bare Mo(110) slab, Cl atom (bonded to Si) of intact adsorbed Si(nPr)Cl3, coverage 0.89 per nm² / RPBE ΔSCF on r2SCAN+rVV10 geometries (remark: not checked against measurements; at best metastable, as a reacted form is lower; the hole is probably overscreened in this small cell; a charge-transfer final state, so the main line may lie higher) / core-level Cl 2p3/2 binding-energy shift (relative to Cl bonded to Si in gaseous Si(nPr)Cl3, after adding the adsorbate-free surface's work function) -0.89 eV
non-crystalline HfO2 carrying 6.7 OH per nm² of surface, Cl atom (bonded to Ta; accepting an H bond from O; one of 3 alike) of intact adsorbed TaCl5, coverage 0.84 per nm² / r2SCAN ΔSCF on r2SCAN+rVV10 geometries (remark: not checked against measurements; one small patch, and a learned potential made the glass; a bond of the surface opens) / core-level Cl 2p3/2 binding-energy shift (relative to Cl bonded to Ta in gaseous TaCl5, 2.32 Å from its heavy neighbour) -2.56 eV / initial-state part of the Cl 2p3/2 shift (relative to Cl bonded to Ta in gaseous TaCl5, 2.32 Å from its heavy neighbour) -1.78 eV / final-state (screening) part of the Cl 2p3/2 shift (relative to Cl bonded to Ta in gaseous TaCl5, 2.32 Å from its heavy neighbour) -0.78 eV